Simulation summary

Q: What does HSE06-D3(BJ)//r²SCAN+rVV10 give for the reaction PH2C(CH3)3(g) → PHC(CH3)3* + H* (dissociative adsorption) at facing atoms of two dimer rows (bare Si and bare Si) on 2×1-reconstructed clean Si(001) (2.36 nm² cell) (remark: r2SCAN+rVV10 missed its lab check on barriers; a state with two lone dangling bonds may have a lower, spin-polarized form)?
A: The E_a from the adsorbed state is 0.71 eV, the saddle-point energy relative to the separated reactants is -1.31 eV and the energy barrier of the reverse step is 1.00 eV.

Q: What does HSE06-D3(BJ)//r²SCAN+rVV10 give for the etch step (*Ge)(*GeH)2Ge(OH) + H2O(g) + NH3(g) → (*GeH)2Ge(OH)2 + *GeH + NH3(g) (H2O breaking the Ge-Ge back bond, with NH3 as the proton's relay) on Ge(110) surface with each topmost Ge atom bonded to one H atom (1.36 nm² cell) (remark: r2SCAN+rVV10 missed its lab check on barriers; a higher saddle may lie on the way; the saddle covers only a later part of the step)?
A: The E_a (from the adsorbed state) is 2.00 eV and the relative TS energy (separated reactants = 0) is 1.15 eV.

Task: estimate the r²SCAN+rVV10 result for the etch step (*N)2SnF2 + HF(g) → (*N)SnF3···*NH (HF adding across the Sn-N back bond; once the site has reacted with 1 HF; Sn in place of the reacting Si atom; the site also has a dative bond to *NH2) on (0001)-oriented β-Si₃N₄ covered by NH₂ and NH species at respective areal densities of 6.0 and 6.0 per nm² (1.50 nm² cell) (remark: this method missed its lab check on barriers).
Answer: E_a (from the adsorbed state) 0.42 eV, relative TS energy (separated reactants = 0) -0.45 eV and E_a (reverse) 0.52 eV

Task: estimate the ωB97M-V//r²SCAN+rVV10 result for the etch step *TiCl2 + HF(g) → *TiCl2-F + H (on 1 O), where F is shared with Ti (HF splitting its H-F bond) on chlorinated rutile TiO₂(110) (2.6 terminal Cl/nm², 2.6 bridging Cl/nm²) (at a site where one Ti atom starts bonded to O at 1.83, O at 1.84, O at 1.96, O at 2.01, Cl at 2.47, Cl at 2.50 Å, 1.15 nm² cell) (remark: not checked against measurements; a higher saddle may lie on the way; includes the strain of a crowded layer; sensitive to the slab's thickness; the saddle covers only a later part of the step).
Answer: E_a from the adsorbed state 1.34 eV and transition-state energy vs. reactants at infinite separation 0.44 eV

Q: What does rev-vdW-DF2//r²SCAN+rVV10 give for the etch step (*O)SiF3 + H2O(g) → *OH + SiF3(OH)(g) (H2O breaking the last Si-O back bond; once the site has reacted with 2 HF) on α-quartz SiO₂(101̄0) with 7.6 vicinal silanols per 100 Å² (1.31 nm² cell) (remark: r2SCAN+rVV10 missed its lab check on barriers)?
A: The E_a (from the adsorbed state) is 1.20 eV, the relative TS energy (separated reactants = 0) is 0.51 eV and the reverse activation barrier with respect to the adsorbed final state is 1.19 eV.

Q: What does RPBE//r²SCAN+rVV10 give for the reaction H2S(g) → SH* + H* (dissociative adsorption) at the two atoms of one dimer (bare As and bare As) on clean (001) surface of InAs in the β2(2×4) structure (the dimer is a top one, 2.96 nm² cell) (remark: r2SCAN+rVV10 missed its lab check on barriers; the saddle may be that of another motion)?
A: The E_a (relative to an intermediate) is 1.26 eV, the saddle-point energy relative to the separated reactants is 0.96 eV and the reverse barrier from an intermediate is 0.79 eV.

Task: estimate the rev-vdW-DF2//r²SCAN+rVV10 result for the ligand transfer F* + AlH(CH3)2 → H* + AlF(CH3)2, which hands H to a top Hf atom (originally bonded to 6 F) on amorphous HfF₄ (1.39 nm² cell) (remark: r2SCAN+rVV10 missed its lab check on barriers; a lower path may exist; one site of one small amorphous model; the barrier may be largely the molecule's release from another site).
Answer: E_a from the adsorbed state 1.12 eV, transition-state energy vs. reactants at infinite separation -0.54 eV, reverse barrier height referenced to the adsorbed products 0.65 eV and largest cumulative energy rise from any state to a later one on the reaction and desorption pathway 2.06 eV

Q: What does ωB97M-V//r²SCAN+rVV10 give for the reaction N-H* + N-Ga(NH2)2* → (N)2Ga(NH2)* + NH3 (condensation; following N-H* + GaMe3 → N-GaMe2* + CH4 and then N-GaMe2* + NH3 → N-GaMe(NH2)* + CH4 and then N-GaMe(NH2)* + NH3 → N-Ga(NH2)2* + CH4; the grafted Ga is bonded to one N and one NH2 of the surface) on AlN(101̄0) surface terminated by one NH₂ per top-layer Al and one H per top-layer N (0.93 nm² cell) (remark: not checked against measurements)?
A: The activation energy barrier (E_a) is 1.00 eV, the E_b,rev referenced to the adsorbed products is 0.51 eV and the max(E_j − E_i) over all states i and later states j of the reaction path, including the desorbed state is 1.96 eV.

Q: What does rev-vdW-DF2//r²SCAN+rVV10 give for the etch step *Ga + *OH + HCl(g) + H2O(g) → *Ga-Cl + H2O(g) + H2O(g) (HCl turning OH into H2O, with H2O as the proton's relay) on GaN(0001), with OH on three in four of the top Ga atoms and H2O on the rest (1.05 nm² cell) (remark: not checked against measurements; a barrierless path may exist; the polar slab has an unscreened field; the saddle may be that of another motion; the surface is metastable, as it has a lower form)?
A: The E_TS − E_intermediate is 0.61 eV, the transition-state energy vs. reactants at infinite separation is -0.90 eV and the reverse barrier from an intermediate is 0.55 eV.

Task: estimate the RPBE//r²SCAN+rVV10 result for the reaction Al(CH3)2* → AlCH3* + CH3* (decomposition of an adsorbed fragment; the group's CH3 moves to a surface Ga atom that is bonded to its site, and its Al atom bonds to a surface As atom that is two bonds from its site) at two bonded surface atoms (Ga-CH3 and As-Al(CH3)2) on otherwise bare GaAs(110) (1.35 nm² cell) (remark: r2SCAN+rVV10 missed its lab check on barriers; the surface rearranged as it relaxed).
Answer: energy barrier measured from the start of the path 0.56 eV and energy barrier of the reverse step 0.07 eV

Task: estimate the HSE06-D3(BJ)//r²SCAN+rVV10 result for the ligand transfer O* + Hacnac → O-H* + acnac* (acnac = 4-iminopent-2-en-2-olate), which hands acnac to a top Al atom (originally bonded to 3 O) on clean α-Al₂O₃(0001) surface (1.37 nm² cell) (remark: not checked against measurements).
Answer: E_a from the adsorbed state 0.53 eV, transition-state energy vs. reactants at infinite separation -2.16 eV and E_b,rev 0.80 eV

Task: estimate the r²SCAN+rVV10 result for the reaction O-H* + Ti(NMe2)4 → O-Ti(NMe2)3* + HNMe2 (first ligand exchange) on hydroxylated m-ZrO₂(001) (7.5 bridging OH nm⁻²) (1.07 nm² cell) (remark: this method missed its lab check on barriers; no saddle was found; the barrier from the intact adsorbed state is unknown).
Answer: energy barrier from the path's initial state 0.00 eV

Q: What does RPBE//r²SCAN+rVV10 give for the reaction O-Hf(C5H5)(NMe2)2* + H2O → O-Hf(C5H5)(NMe2)(OH)* + HNMe2 (co-reactant's ligand exchange; following O-H* + HfCp(NMe2)3 → O-Hf(C5H5)(NMe2)2* + HNMe2; the grafted Hf is bonded to one O and one OH of the surface) on amorphous HfO₂ with 6.7 OH/nm² (1.19 nm² cell) (remark: r2SCAN+rVV10 missed its lab check on barriers; a higher saddle may lie on the way; one patch of a glass that a learned potential made; the barrier may be largely the molecule's release from another site)?
A: The E_a from the adsorbed state is 0.42 eV, the saddle-point energy relative to the separated reactants is 0.15 eV and the E_b,rev referenced to the adsorbed products is 1.47 eV.

Q: What does rev-vdW-DF2 on r²SCAN+rVV10 geometries give for the reaction Nb-O + HF → Nb-F + H-O of one molecule with one Nb-O bond in amorphous Nb2O5 (at one 2 Å bond picked as typical, with the attacked Nb bonded to 6 O, and the leaving O to 2 Nb at an angle of 163° to the bond) (remark: barely checked against measurements; a learned potential made the glass; other bonds change too; probably about 0.2 eV too low, to judge by coupled cluster on molecules; the search is unsure in glasses with a metal; includes the molecule's move from another atom, where it may react more easily; the attacked bond doesn't fully break)?
A: The reaction barrier measured from the molecule's most stable state beside the bond is 1.03 eV.

Task: estimate the HSE06-D3(BJ)//r²SCAN+rVV10 result for the ligand transfer O* + COCl2 → O-COCl* + Cl*, which hands Cl to a top Sn atom (originally bonded to 5 O) on bare rutile-phase SnO₂(110) slab (1.29 nm² cell) (remark: not checked against measurements; sensitive to the slab's thickness).
Answer: E_a from the adsorbed state 0.24 eV, transition-state energy vs. reactants at infinite separation -0.82 eV and E_b,rev 2.16 eV

Task: estimate the rev-vdW-DF2//r²SCAN+rVV10 result for the ligand transfer F* + SiH4 → H* + SiH3F, which hands H to a top Zn atom (originally bonded to 4 F and 1 O) on fluorinated wurtzite ZnO(10-10), with 11.9 F per nm² (1.34 nm² cell) (remark: r2SCAN+rVV10 missed its lab check on barriers; the surface is metastable, as it has a lower form).
Answer: E_a from the adsorbed state 0.66 eV, transition-state energy vs. reactants at infinite separation 0.43 eV, reverse barrier height referenced to the adsorbed products 0.76 eV and largest cumulative energy rise from any state to a later one on the reaction and desorption pathway 0.66 eV

Task: estimate the HSE06-D3(BJ)//r²SCAN+rVV10 result for the reaction H2O(g) → OH* + H* (dissociative adsorption; OH goes to the In atom and H to the N atom) at two bonded surface atoms (bare In and bare N) on bare InN(112̄0) surface (1.40 nm² cell) (remark: r2SCAN+rVV10 missed its lab check on barriers; a higher saddle may lie on the way).
Answer: E_a from the adsorbed state 0.92 eV, saddle-point energy relative to the separated reactants -0.43 eV and energy barrier of the reverse step 1.17 eV

Q: What does r²SCAN on r²SCAN+rVV10 geometries give for the reaction Si-H + HCl → Si-Cl + H2 of one molecule with one Si-H bond in hydrogenated a-Si containing 10 atomic percent hydrogen (represented by H₁₂Si₁₀₈) (at one 1.49 Å bond picked for a low transition state, with the attacked Si bonded to H at 1.49, Si at 2.34, Si at 2.36 and Si at 2.37 Å, and the leaving H to 1 Si) (remark: barely checked against measurements; a learned potential made the glass; other bonds change too; probably about 0.2 eV too low, to judge by coupled cluster on molecules; the highest of 3 saddles; a higher saddle may lie on the way)?
A: The reaction barrier measured from the molecule's most stable state beside the bond is 1.22 eV.

Q: What does r²SCAN+rVV10 give for the etch step H(g) → H (on the site's neighbour Si), with the surface's Si-Si parted (the first reaction of H• near the Ge-Si back bond of (*Ge)(*Si)(*SiF)GeF) on F/Si₀.₅Ge₀.₅(100)-(2×1) at a coverage of one F on each dimer atom (near the site: one Si that starts bonded to Si at 2.34, Si at 2.37, Si at 2.37 and Ge at 2.40 Å, 1.22 nm² cell) (remark: this method missed its lab check on barriers; another bond may react more easily; no saddle was found; one random arrangement of the alloy; semilocal DFT tends to lower or remove radicals' barriers)?
A: The activation energy E_a referenced to the path's starting point is 0.00 eV.

Task: estimate the HSE06-D3(BJ)//r²SCAN+rVV10 result for the etch step (*NH)2(*O)SiF + HCl(g) → (*NH)(*O)SiClF + *NH2 (HCl breaking the Si-N back bond) on a-Si₂N₂O slab carrying 1.7 NH₂, 3.4 OH and 3.4 NH per nm² of surface (at the Si that starts bonded to F at 1.59, O at 1.64, N at 1.69 and N at 1.71 Å, whose 1.71 Å bond breaks, 1.18 nm² cell) (remark: r2SCAN+rVV10 missed its lab check on barriers; a higher saddle may lie on the way; a proton is already shared or passed in the adsorbed state; its edge-sharing tetrahedra may be unusually reactive; one patch of a glass that a learned potential made; one site of one small amorphous model; the saddle covers only a later part of the step; the surface is metastable, as it has a lower form).
Answer: E_a (from the adsorbed state) 1.04 eV

Task: estimate the ωB97M-V//r²SCAN+rVV10 with a CCSD(T) cluster correction result for the reaction H(g) + Cl* → HCl(g) (abstraction by a radical) at a surface C atom on otherwise H-covered diamond(001)-2×1 (a neighbouring C bears H, 1.01 nm² cell) (remark: r2SCAN+rVV10 missed its lab check on barriers).
Answer: E_a from the adsorbed state 0.29 eV, saddle-point energy relative to the separated reactants 0.30 eV, E_b,rev referenced to the adsorbed products 1.00 eV and max(E_j − E_i) over all states i and later states j of the reaction path, including the desorbed state 0.30 eV

Q: What does HSE06-D3(BJ)//r²SCAN+rVV10 give for the reaction Cl* + H* → HCl(g) (recombinative desorption) at two bonded surface atoms (In-Cl and P-H) on otherwise bare InP(110) (1.47 nm² cell) (remark: r2SCAN+rVV10 missed its lab check on barriers)?
A: The activation energy barrier (E_a) is 1.42 eV, the E_b,rev referenced to the adsorbed products is 0.24 eV and the max(E_j − E_i) over all states i and later states j of the reaction path, including the desorbed state is 1.56 eV.

Q: What does rev-vdW-DF2//r²SCAN+rVV10 give for the reaction CH3* + H* → CH4(g) (recombinative desorption) at two bonded surface atoms (Al-CH3 and As-H) on otherwise bare GaAs(110) (1.35 nm² cell) (remark: r2SCAN+rVV10 missed its lab check on barriers; a higher saddle may lie on the way)?
A: The activation energy barrier (E_a) is 1.34 eV and the E_b,rev referenced to the adsorbed products is 1.49 eV.

Q: What does HSE06-D3(BJ)//r²SCAN+rVV10 give for the reaction AsH3(g) → AsH2* + H* (dissociative adsorption; AsH2 goes to the Ge atom and H to the P atom) at the two atoms of one dimer (bare Ge and bare P) on 2×1-reconstructed clean Ge(001) (2.56 nm² cell) (remark: r2SCAN+rVV10 missed its lab check on barriers; its electronic state is in doubt; the adsorbed state is at another site)?
A: The E_a from the adsorbed state is 0.97 eV.